Computed values

## freestanding polar orthorhombic (Pmn2_1) HfO₂ (011) slab with 3 cation layers, bare slab, face polarity assigned from the unrelaxed cut, indices in the 3.4 × 5.1 × 3.8 Å basis
r2SCAN+rVV10 results
remark: not checked against measurements; the film left that phase as it relaxed, and what it became depends on the search
effective coordination number in cation layer 1 (counted from the polarization's positive face): 5.8
effective coordination number in cation layer 2 (counted from the polarization's positive face): 6.8
effective coordination number in cation layer 3 (counted from the polarization's positive face): 5.8

## β-Si₃N₄ (P6₃/m, no. 176), antisite silicon on the nitrogen sublattice, charge 0, spin 1/2, on the N site with 3 Si at a mean 1.73 Å, about C3h symmetry, nucleus: N with 3 Si at 1.73 Å, 5.78 Å from the atom with the most spin, mean of 2 alike
HSE results
remark: this charge is never the stable one
isotropic ¹⁴N hyperfine coupling a: 0.55 MHz
axial ¹⁴N hyperfine coupling b (A∥ = a + 2b): 0.23 MHz
quadrupole coupling eQVzz/h of ¹⁴N: -2.31 MHz
field-gradient asymmetry η: 0.00
net spin on the atom (in its Voronoi cell): 0.004 electrons
net p spin on the atom (in its PAW sphere): 0.002 electrons

## Si(100)-(2×1):H with H–Si–Si–H dimers, Cl atom (bonded to Ta; Cl-Ta 2.32 Å; one of 4 alike) of intact adsorbed TaCl5, coverage 0.85 × 10¹⁴ cm⁻²
HSE06 ΔSCF on r2SCAN+rVV10 geometries results
remark: its lab check passed, but had no case like this
core-level Cl 2p3/2 binding energy (from the vacuum level of the adsorbate-free surface, calibrated to one measured line): 203.85 eV

## Al2O3, recoiling O atom, corundum structure, bonded to 4 Al, 190-atom cell at 0 K, kicked along [1 -0.64 -0.36 -0.5], 54° from pointing at a bonded neighbour, on a line that passes 0.7 Å from the O atom 2.6 Å ahead, one trajectory after a recoil of 32.6 eV
HSE06 on r2SCAN geometries results
remark: not checked against measurements
potential energy over the perfect crystal's (at the trajectory's highest frame): 25.82 eV